Simulation summary

Within GGA-PBEsol, a sheet of MgI2 is found to have a hole mass (harmonic mean over directions) of 0.568 m_e. F₅FrKMn (Pmmm, #47) was studied in HSE06 hybrid DFT, where its hole mass (harmonic mean over directions) equals 2.600 m_e and its largest spin moment on one atom equals 3.462 μB. Ca₄O₁₀Sn₃ (I4/mmm, #139) was studied in N12, where its hole mass (harmonic mean over directions) equals 1.235 m_e. Cs₆NbPo₈Ta (P4̄3m, #215) was studied in HLE17, where its hole mass (harmonic mean over directions) equals 1.281 m_e. polar orthorhombic O₂Zr (+3% shear strain between [010] and [100]) was studied in GGA-PBEsol, where its hole mass (harmonic mean over directions) equals 2.076 m_e, its energy relative to the unstrained cell equals 3.859 meV/atom and its shear stress equals 3.647 GPa. AlBa₃FO₄ (I4/mcm, #140) was studied in r2SCAN meta-GGA (remark: doubtful), where its hole mass (harmonic mean over directions) equals 1.900 m_e. Within GGA-PBEsol, BaSrSn2Br12 (R-3m) is found to have a hole mass (harmonic mean over directions) of 2.530 m_e. O₈PbSrW₂ (I4̄, #82) was studied in TPSS, where its hole mass (harmonic mean over directions) equals 2.273 m_e. Nb₂O₆Sn (C2/c, #15) (-3.6% uniaxial strain along [100]) was studied in r2SCAN meta-GGA, where its hole mass (harmonic mean over directions) equals 0.875 m_e, its energy relative to the unstrained cell equals 8.126 meV/atom and its uniaxial stress, positive in tension equals -5.315 GPa. Within r2SCAN meta-GGA, CaO₃Zn₂ (Immm, #71) is found to have a hole mass (harmonic mean over directions) of 1.140 m_e, a shear modulus (Hill average) of 56.52 GPa, a Young's modulus (Hill average) of 149.3 GPa, a Poisson's ratio (Hill average) of 0.321 and a longitudinal speed of sound in a polycrystal of 6.377 km/s. Se₂Si (Ibam, #72) (-0.75% uniaxial strain along [100]) was studied in r2SCAN+D3(BJ) (remark: doubtful: it relaxed to a cell whose proportions differ from the given one's by over 8%), where its hole mass (harmonic mean over directions) equals 1.293 m_e, its energy relative to the unstrained cell equals 0.032 meV/atom and its uniaxial stress, positive in tension equals -0.041 GPa. Within optB88-vdW, BrI₃Pb₂ (P3̄m1, #164) (on the lattice of Ba2I3Br) (remark: doubtful) is found to have a hole mass (harmonic mean over directions) of 1.169 m_e.